First-principles data

Within AMSET without the carriers' screening of phonons (r²SCAN's bands fitted to HSE06's, with spin-orbit coupling), Ge₄SeTe₃ in #160 (temperature: 900, bands: hse06, carriers: electrons, doping: 19) is found to have an inverse electron lifetime due to polar phonons in the impurity-free crystal at 900 K of 52.0 per ps and an n-type Seebeck coefficient S (10¹⁹ cm⁻³, 900 K, AMSET) of -353 μV K⁻¹. AgAl₂GaSb₂Te₂ in #115 (temperature: 900, bands: hse06, carriers: electrons, doping: 19) was studied in AMSET without the carriers' screening of phonons (r²SCAN's bands fitted to HSE06's, with spin-orbit coupling), where its inverse electron lifetime due to polar phonons in the impurity-free crystal at 900 K equals 43.4 per ps and its n-type Seebeck coefficient S (10¹⁹ cm⁻³, 900 K, AMSET) equals -241 μV K⁻¹. Within AMSET without the carriers' screening of phonons (r²SCAN's bands fitted to HSE06's, with spin-orbit coupling), BiGeInSnTe₆ in #146 (temperature: 900, bands: hse06, carriers: electrons, doping: 19) is found to have an inverse electron lifetime due to polar phonons in the impurity-free crystal at 900 K of 174.4 per ps and an n-type Seebeck coefficient S (10¹⁹ cm⁻³, 900 K, AMSET) of -428 μV K⁻¹. Within AMSET without the carriers' screening of phonons (r²SCAN's bands fitted to HSE06's, with spin-orbit coupling), CdSb₂ in #33 (temperature: 900, bands: hse06, carriers: electrons, doping: 19) is found to have an inverse electron lifetime due to polar phonons in the impurity-free crystal at 900 K of 36.7 per ps and an n-type Seebeck coefficient S (10¹⁹ cm⁻³, 900 K, AMSET) of -343 μV K⁻¹.